DFT results

When Al2BiGaO6 (space group R3, rhombohedral) (SL with (m, n) = (2, 2)) is calculated with PBEsol, the energy of formation is -2.3 eV/atom. We ran PET-OMat-S (machine-learned potential) on Al2Co2Sc (space group I4/mmm, tetragonal) and found that its energy of formation is -0.3 eV/atom. When Nb2HfN (space group P4/nmm, tetragonal) is calculated with PBEsol, the energy of formation is -0.9 eV/atom. We ran HSE06 on Cd2TeSSe4 (space group C2/m) (1 + 1 superlattice) (remark: doubtful: it includes the strain energy of another functional's geometry) and found that its energy of formation is -0.1 eV/atom. We ran LDA on GaCo3Zr4 (space group P4/mmm, tetragonal) (remark: doubtful: it includes the strain energy of another functional's geometry) and found that its energy of formation is -0.4 eV/atom. When cubic scandium mononitride is calculated with PBEsol, the energy of formation is -2.1 eV/atom. In the lab, ScN (Fm-3m) shows a formation enthalpy of -67.5 kcal/mol, or -1.46 eV/atom. When Ca2Ga4SnGe (space group Cmmm) is calculated with PET-OMAD-S (machine-learned potential), the energy of formation is -0.4 eV/atom. When Hf3Zr3CN (space group P3) (1 + 1 superlattice) is calculated with MS-B86bl (remark: doubtful: it includes the strain energy of another functional's geometry), the energy of formation is -0.7 eV/atom. We ran SevenNet-0 (machine-learned potential) on NiSiGe (space group P4/mmm, tetragonal) (SL with (m, n) = (2, 2)) and found that its energy of formation is -0.3 eV/atom. When YbPt2As2 (space group Fmmm) is calculated with PBEsol, the energy of formation is -0.7 eV/atom. When Ni6CuAu (space group P2/m) (1 + 1 superlattice) is calculated with PBEsol, the energy of formation is 0.1 eV/atom. When W4BC (space group Pca21) (2 + 2 superlattice) is calculated with r²SCAN, the energy of formation is -0.1 eV/atom. We ran LDA on MnAlB (space group C2/m) (remark: doubtful: it includes the strain energy of another functional's geometry) and found that its energy of formation is -0.4 eV/atom. When Pt2Rh (space group I4/mmm, tetragonal) is calculated with r²SCAN, the energy of formation is 0.0 eV/atom. When Hf2Mg (space group R-3m, rhombohedral) is calculated with LAK (remark: doubtful: it includes the strain energy of another functional's geometry), the energy of formation is 0.1 eV/atom. We ran optB88-vdW on CuZrSiP (space group P4/nmm, tetragonal) (remark: doubtful: it includes the strain energy of another functional's geometry) and found that its energy of formation is -0.7 eV/atom. We ran LDA on Rh2MoW (space group P4/mmm, tetragonal) (remark: doubtful: it includes the strain energy of another functional's geometry) and found that its energy of formation is -0.2 eV/atom. We ran PBEsol on AgKBr2 (space group Pmmn, orthorhombic) (SL with (m, n) = (2, 2)) and found that its energy of formation is -1.1 eV/atom. When Sr4CdInSi2 (space group Pmm2) (2 + 2 superlattice) is calculated with LDA (remark: doubtful: it includes the strain energy of another functional's geometry), the energy of formation is -0.4 eV/atom. When MoV2Ti (space group Immm, orthorhombic) is calculated with PBEsol, the energy of formation is 0.0 eV/atom. We ran BLYP on WAl5 (space group P6322) and found that its energy of formation is -0.2 eV/atom. When ThSi2-type yttrium disilicide is calculated with r2SCAN+SOC, the energy of formation is -0.6 eV/atom. We ran PBEsol on ZnAuPt2Ba4 (space group P-6m2, hexagonal) and found that its energy of formation is -0.5 eV/atom. We ran AM05 on Mg4S2SeTe (space group P-4m2, tetragonal) and found that its energy of formation is -1.1 eV/atom. We ran PBEsol on AuNi2YLa (space group Pmma, orthorhombic) (SL with (m, n) = (2, 2)) and found that its energy of formation is -0.6 eV/atom. We ran HSE06 on SnMgPAs (space group Cc, monoclinic) and found that its energy of formation is -0.4 eV/atom. We ran r²SCAN on Al3CuRh2Pt2 (space group Pmmm, orthorhombic) (SL with (m, n) = (1, 1)) and found that its energy of formation is -0.9 eV/atom. When InAu (space group Pnma, orthorhombic) is calculated with MS0 (remark: doubtful: it includes the strain energy of another functional's geometry), the energy of formation is -0.3 eV/atom. Experiment gives InAu (phase not stated) a formation enthalpy of -0.234 eV/atom (298.15 K). When CuMg2Sr (space group Cmcm, orthorhombic) is calculated with BEEF-vdW (remark: doubtful: it includes the strain energy of another functional's geometry), the energy of formation is -0.1 eV/atom. We ran r²SCAN on aluminium vanadate (space group Fd-3m, cubic) and found that its energy of formation is -2.7 eV/atom. When zirconium(IV) sulfide (space group Fm-3m, cubic) is calculated with LAK, the energy of formation is -1.5 eV/atom. When ZrS2 (P-3m1) is measured, the formation enthalpy is -138 kcal/mol (298 K). When Nb2SiB (space group P63/mmc, hexagonal) is calculated with LDA (remark: doubtful: it includes the strain energy of another functional's geometry), the energy of formation is -0.6 eV/atom.